| Compound | Functional | Remark | Common logarithm of the desorption rate coefficient k_des in s⁻¹ at 200 °C | Common logarithm of the desorption rate coefficient k_des in s⁻¹ at 300 °C | Common logarithm of the desorption rate coefficient k_des in s⁻¹ at 400 °C |
|---|---|---|---|---|---|
| adsorbed AlH2F on Al-terminated NiAl(100) | detailed balance with unit sticking on RPBE//rev-vdW-DF2 | the same calculation in rev-vdW-DF2 missed its lab check on binding energies | -5.7 | -1.8 | 0.9 |